Computed values

| Formula | Space group | System | Theory | Remark | Result |
|---|---|---|---|---|---|
| WMoN2 | Pnnm | (100) surface, 9.8 Å film | LDA | - | average nearest-neighbour interatomic distance 2.098 Å; slab thickness between the outermost nuclei 8.549 Å; minimum distance between any two atoms 2.061 Å |
| TaMoSe<sub>4</sub> | P-6m2 | W<sub>Ta</sub>, 1 in 4 | revTPSS | doubtful | DOS within ~0.4 eV of E<sub>F</sub> 0.300 states/eV per atom |